DFT results

Compound; Space group; System; Functional; Remark; Result
orthorhombic In2Ga4AlP7; Imm2; +2% uniaxial strain parallel to [100]; optB88-vdW; -; theoretical Eg (direct) 1.139 eV
tetragonal B4NAs2Bi; I-4; -; GGA-PBEsol; -; "hole conductivity effective mass (directional harmonic mean) 0.295 m0; VRH shear modulus G 116.8 GPa; aggregate Young's modulus Y (VRH) 277.2 GPa; elastic stiffness coefficient c11 266.7 GPa; elastic stiffness coefficient c12 73.56 GPa"
ZnCdSSe; Cm; at 1.5 GPa; r²SCAN; -; "a 15.01 Å; cell parameter along the b axis 4.014 Å; cell length c 7.035 Å; mass per unit volume 5.113 g cm⁻³; average nearest-neighbor distance 2.406 Å; shortest Se–neighbor distance in the first coordination shell 2.441 Å"
monoclinic H4SnP2F2; C2/m; -; rVV10; -; effective mass of electrons 0.25 m0
Ti4ZnSiC2; P-6m2; -; rSCAN; -; density of electronic states g(E) within roughly 0.2 eV on either side of the Fermi level 0.438 states/eV per atom
trigonal TaMo3Se7Te; P3m1; -; optB86b-vdW; -; density of electronic states g(E) within roughly 0.4 eV on either side of the Fermi level 0.244 states/eV per atom
CaPdCu4; F-43m; on the lattice of CaPdAg4; OFR2; -; density of electronic states g(E) within roughly 0.2 eV on either side of the Fermi level 0.349 states/eV per atom
trigonal TiSi3C4; P3m1; -; GFN1-xTB (tight binding); -; volume 11.3 Å^3/atom
cubic K2TaBiO6; Fm-3m; -; LAK; -; theoretical band-gap energy 1.21 eV
SrCaCdS3; C2/c; -; WC; -; formation enthalpy -1.63 eV/atom
orthorhombic SrRhO3; Imma; -; GGA-PBEsol; -; lowest q = 0 optical phonon frequency ν_opt (minus sign if imaginary) 105.3 cm-1
Na4Ni5Pd; Cm; -; GGA-PBEsol; -; "avg. distance from Pd to its 4 NNs 2.413 Å; avg. distance from Ni to its 4 NNs 2.328 Å"
monoclinic NaLi3Be2S4; Cm; -; GGA-PBEsol; without LO-TO splitting; highest-frequency Γ mode without LO–TO splitting 599 cm-1
VRu2Si; P4/mmm; -; WC; -; "density of electronic states g(E) within roughly 0.2 eV on either side of the Fermi level 0.699 states/eV per atom; mean Fermi speed 3.623 10⁵ m/s"
monoclinic MgSnP2O8; C2/m; -; r²SCAN; -; effective mass of electrons 0.56 m0
rhombohedral Hg2STe; R3m; -; GGA-PBEsol; -; volume 29.8 Å^3/atom
rhombohedral TaNbCN; R3m; -; GGA-PBEsol; -; "basal-plane resistivity due to electron-phonon scattering at 300 K 16.96 μΩ·cm; phonon-induced electrical resistivity in the c direction at 300 K 41.73 μΩ·cm; electron-phonon mass enhancement parameter λ 0.760; mean free path of electrons at 300 K 4.202 nm"
orthorhombic BiN2F5; Immm; -; HSE06+D3(BJ); -; lowest q = 0 optical phonon frequency ν_opt (minus sign if imaginary) 37.18 cm-1
BeCd3SeTe3; Cm; -; GGA-PBEsol; -; "shear sound speed (polycrystalline) 1.709 km s⁻¹; Debye temperature from elastic wave velocities 185.3 K"
tetragonal In2BP3; I-4m2; ε_biax = -3.6% in the (001) plane; AM05; doubtful: the gap is so narrow that the bands may be crossed or inverted; theoretical Eg (direct) 0.243 eV
hexagonal ScCuSi; P6_3/mmc; ε_biax = +1.6% in the (0001) plane; GGA-PBEsol; without LO-TO splitting; highest-frequency Γ mode without LO–TO splitting 342 cm-1
MnIrPtAu; Pmmm; -; AM05; doubtful: it includes the strain energy of another functional's geometry; formation enthalpy 0.01 eV/atom
tetragonal Ta2AsPO10; P-4m2; -; LDA; -; hole conductivity effective mass (directional harmonic mean) 2.023 m0
Zn3SSe2; I-4m2; +1.6% biaxial strain in the (001) plane; r²SCAN; -; lattice strain Δd/d0 of the (001) planes -1.971 %
tetragonal ZrSnO4; I4_1md; -; PET-OMAD-S (machine-learned potential); -; "shear sound speed (polycrystalline) 3.300 km s⁻¹; Debye temperature from elastic wave velocities 475.9 K"
tetragonal NbWRu6Si4; I4/mmm; -1% uniaxial strain parallel to [001]; PET-OMAD-S (machine-learned potential); -; volume 13.1 Å^3/atom
orthorhombic Mn2CoRu3Sn2; Fmmm; -; r²SCAN; -; avg. distance from Ru to its 14 NNs 2.854 Å
rhombohedral Mg2Cd2HgTe5; R3m; -; HSE; -; formation enthalpy -0.71 eV/atom
cubic Pb3SrO4; Pm-3m; -; SevenNet-l3i5 (machine-learned potential); -; "VRH shear modulus G 36.03 GPa; aggregate Young's modulus Y (VRH) 94.18 GPa; elastic stiffness coefficient c11 140.0 GPa; elastic stiffness coefficient c12 52.06 GPa; elastic stiffness coefficient c44 31.52 GPa; highest Γ-point phonon frequency of the simulation cell 209.2 cm-1"
tetragonal Si4C3Ge; I-42m; -0.5% uniaxial strain parallel to [110]; GGA-PBEsol; -; volume 12.5 Å^3/atom
tetragonal In6AlAs7; I-4m2; -; r²SCAN; -; effective mass of electrons 0.03 m0
trigonal Th2N2Se; P-3m1; +1% uniaxial strain parallel to [1-100]; PET-OMat-S (machine-learned potential); -; "strain-induced change in total energy 0.863 meV per atom; uniaxial stress σ (positive in tension) 1.373 GPa"